First-principles data

Task: estimate the ωB97M-V/SMD//B3LYP-D4 with 12 explicit outer waters result for the aqueous [Sc(NO3)(OH)(H2O)4]⁺ ion (pentagonal bipyramidal, singlet, ligand bound by 2 O; ligand, in any protonation state: nitrate).
Answer: net IAO charge on the outer-sphere waters 0.31 e

Task: estimate the ωB97M-V/SMD//B3LYP-D4 with 12 explicit outer waters result for the aqueous species Hg(SO4)2(H2O)4²⁻ (octahedral, singlet, ligand bound by 2 sulfuryl O; ligand, in any protonation state: sulfate).
Answer: net IAO charge on the outer-sphere waters -0.36 e

Q: What does ωB97M-V/SMD//B3LYP-D4 with 12 explicit outer waters give for aqueous [WO3(C6H5O)(OH)]²⁻ (trigonal bipyramidal, singlet, ligand bound by 1 phenolic O; ligand, in any protonation state: phenolate)?
A: The net IAO charge on the outer-sphere waters is -0.50 e.

Q: What does ωB97M-V/SMD//B3LYP-D4 with 12 explicit outer waters give for aqueous [Sr(C4H5O6)(H2O)7]⁺ (dodecahedral, singlet, ligand bound by 1 carboxyl O, protonated at alcohol O ×2 and carboxyl O; ligand, in any protonation state: L-tartrate)?
A: The net IAO charge on the outer-sphere waters is 0.20 e.

Task: estimate the ωB97M-V/SMD//B3LYP-D4 with 12 explicit outer waters result for [Ge(C9H6NO)(OH)3] in aqueous solution (trigonal bipyramidal, singlet, ligand bound by 1 phenolic O and 1 ring N; ligand, in any protonation state: 8-hydroxyquinolinate).
Answer: net IAO charge on the outer-sphere waters -0.07 e

Q: What does ωB97M-V/SMD//B3LYP-D4 with 12 explicit outer waters give for [CrO2(C3H3O4)(OH)(H2O)] in aqueous solution (trigonal bipyramidal, singlet, ligand bound by 1 carboxyl O, protonated at carboxyl O; ligand, in any protonation state: malonate) (remark: a species may have a lower form)?
A: The net IAO charge on the outer-sphere waters is 0.27 e.

Task: estimate the ωB97M-V/SMD//B3LYP-D4 with 12 explicit outer waters result for [Pd(CH2N5)(CH3N5)(OH)(H2O)] in aqueous solution (square planar, singlet, ligand bound by 2 ring N, protonated at ring N; ligand, in any protonation state: 5-aminotetrazolate).
Answer: net IAO charge on the outer-sphere waters 0.00 e

Task: estimate the ωB97M-V/SMD//B3LYP-D4 with 12 explicit outer waters result for the aqueous [Co(C9H6NO)(H2O)4]⁺ ion (octahedral, quartet, ligand bound by 1 phenolic O and 1 ring N; ligand, in any protonation state: 8-hydroxyquinolinate).
Answer: net IAO charge on the outer-sphere waters 0.17 e